| compound | space group | case | theory | remark | result |
|---|---|---|---|---|---|
| Nb2AlC MAX phase | P63/mmc | Au substituting for Nb, 1 in 16 | r2SCAN meta-GGA | - | lattice parameter a 3.100 Å; c-axis length 14.10 Å; doped-site bond distance d_avg, averaged over the 3 nearest neighbours 2.507 Å; atomic volume change ΔΩ/Ω0 0.728 % |
| Ti3V2C5 | C2/m | - | r2SCAN meta-GGA | - | lattice parameter a 9.504 Å; unit-cell edge length b 4.249 Å; c-axis length 6.717 Å |
| Ta3WMo8 | P1 | - | r2SCAN meta-GGA | - | lattice parameter a 5.292 Å; unit-cell edge length b 6.376 Å; c-axis length 6.934 Å |
| ZrS2 | C2/m | - | r2SCAN meta-GGA | - | lattice parameter a 18.90 Å; unit-cell edge length b 3.714 Å; c-axis length 5.952 Å |
| B2 CoFe | - | iron-site copper, 1 out of 16 | r2SCAN meta-GGA | - | lattice parameter a 2.833 Å; doped-site bond distance d_avg, averaged over the 8 nearest neighbours 2.496 Å; atomic volume change ΔΩ/Ω0 -0.570 % |
| Sb6S2Se2Te5 | C2/m | As substituting for Se, 25% As | r2SCAN+D3(BJ) | doubtful | lattice parameter a 21.31 Å |
| Sn5CdSe6 | C2/m | - | r2SCAN meta-GGA | - | lattice parameter a 7.326 Å; unit-cell edge length b 12.64 Å; c-axis length 7.354 Å; mass density 6.106 g/cc; avg. NN distance rNN 2.906 Å; angle β between the conventional lattice vectors a and c 109.6 deg |
| BaIr4Si4 | I4/m | - | r2SCAN meta-GGA | - | lattice parameter a 8.821 Å; c-axis length 4.079 Å |
| W4MoSi10 | C2/m | - | r2SCAN meta-GGA | - | lattice parameter a 8.441 Å; unit-cell edge length b 3.212 Å; c-axis length 15.03 Å; mass density 9.173 g/cc; avg. NN distance rNN 2.588 Å; angle β between the conventional lattice vectors a and c 98.92 deg |
| SnSe | - | (110) surface slab, thickness ≈ 8 Å | DFT (PBEsol) | - | lattice parameter a 4.202 Å; unit-cell edge length b 5.943 Å; avg. NN distance rNN 2.772 Å; geometric thickness (center to center of the outermost atoms) 6.244 Å |
| K2VCl3F | Immm | chlorine-site selenium (next to 1 V), 1 out of 15 | HSE06 hybrid DFT | not the ground state | lattice parameter a 4.124 Å; unit-cell edge length b 5.009 Å; c-axis length 16.24 Å; mean separation between the doped site and its nearest neighbour (NN) 2.371 Å; atomic volume change ΔΩ/Ω0 0.177 % |
| Ni3Cu3Sn2 | Pmmm | - | DFT (PBEsol) | - | lattice parameter a 3.766 Å; unit-cell edge length b 3.793 Å; c-axis length 7.294 Å |